## ordered Ge<sub>0.25</sub>Si<sub>0.75</sub>O<sub>2</sub> (No. 10)
rSCAN results
remark: doubtful: it includes the strain energy of another functional's geometry
formation energy: -2.65 eV per atom

## NaTl3Li4S4 (P-43m)
r2SCAN meta-GGA results
remark: doubtful: it includes the strain energy of another functional's geometry
formation energy: -0.78 eV per atom

## polar orthorhombic ZrO<sub>2</sub>
DFT (PBEsol) results
formation energy: -3.54 eV per atom
experimental value: ZrO2 (phase not stated): formation enthalpy -258.2 kcal/mol, or -3.732 eV/atom (298 K)

## ordered TaS<sub>0.25</sub>Se<sub>1.75</sub> (No. 156)
DFT-LDA results
formation energy: -0.88 eV per atom

## Pd<sub>4</sub>Ag<sub>5</sub>Sn<sub>3</sub> (No. 156)
DFT (PBE) results
remark: doubtful: it includes the strain energy of another functional's geometry
formation energy: -0.18 eV per atom

## ordered RuGe<sub>0.25</sub>Si<sub>0.75</sub> (No. 146)
DFT (PBEsol) results
formation energy: -0.60 eV per atom

## ordered KI<sub>0.5</sub>Br<sub>0.5</sub> (No. 123)
PET-OMat-S (machine-learned potential) results
formation energy: -1.72 eV per atom

## VPtNi2Si4 (Pm)
DFT-LDA results
remark: doubtful: it includes the strain energy of another functional's geometry
formation energy: -0.36 eV per atom

## Pb<sub>2</sub>BiAsS<sub>6</sub> (No. 12)
DFT-LDA results
remark: doubtful: it includes the strain energy of another functional's geometry
formation energy: -0.20 eV per atom

## CoRuTa<sub>4</sub> (No. 123)
r2SCAN meta-GGA results
remark: doubtful: it includes the strain energy of another functional's geometry
formation energy: 0.25 eV per atom

## Pb<sub>4</sub>S<sub>2</sub>TeSe (No. 6)
DFT-LDA results
formation energy: -0.48 eV per atom

## TiSnTe<sub>4</sub> (No. 74)
DFT (PBEsol) results
formation energy: -0.37 eV per atom

## Hg2PBr (R-3m)
DFT (PBE) results
formation energy: 0.02 eV per atom

## PrFeTl (No. 62)
DFT (PBE) results
formation energy: 0.09 eV per atom

## PbBi (No. 123)
DFT (PBE) results
formation energy: 0.04 eV per atom

## HfPtSi (No. 216)
r2SCAN meta-GGA results
formation energy: -1.13 eV per atom

## HfCoB (P-62m)
DFT (PBE) results
remark: doubtful: it includes the strain energy of another functional's geometry
formation energy: -0.66 eV per atom

## Zn2V3FeO8 (C2/m)
PBE+U results
formation energy: -2.21 eV per atom

## ordered PdTe<sub>0.5</sub>Se<sub>1.5</sub> (No. 7)
optB88-vdW results
remark: doubtful: it includes the strain energy of another functional's geometry
formation energy: -0.22 eV per atom

## Eu<sub>2</sub>MgO<sub>3</sub> (No. 71)
DFT (PBEsol) results
formation energy: -2.74 eV per atom

## Hf<sub>2</sub>Ti<sub>2</sub>CN<sub>3</sub> (No. 25)
PET-MAD-S 1.6 (machine-learned potential) results
formation energy: -1.76 eV per atom

## NbSi<sub>4</sub>C<sub>4</sub>Sn (No. 44)
DFT (PBE) results
formation energy: 0.26 eV per atom

## ordered SnTe<sub>1.5</sub>Se<sub>0.5</sub> (No. 166)
SevenNet-l3i5 (machine-learned potential) results
formation energy: -0.14 eV per atom

## ScTaO4 (I-4m2)
DFT (PBE) results
formation energy: -3.20 eV per atom